tetragonal InAlP2 (P-4m2), molybdenum at the indium position (Mo_In) | r²SCAN | distance from the Mo atom to its nearest neighbour, P (charge +1) 2.40 Å | displacement of the Mo atom from the lattice site (charge +1) 0.02 Å